| Crystal | Symmetry | Method | Enthalpy of formation [eV/atom] |
|---|---|---|---|
| cubic GaB₃P₄ | P4̄3m, #215 | MACE-MPA-0 (machine-learned potential) | -0.2 |
| cubic AgLi₂Sb | Fm3̄m, #225 | LDA | -0.4 |
| trigonal ReW₃S₅Se₃ | P3m1, #156 | r2SCAN+D3(BJ) | -0.7 |
| trigonal Au₆K₄S₅ | P31m, #157 | PBEsol | -0.6 |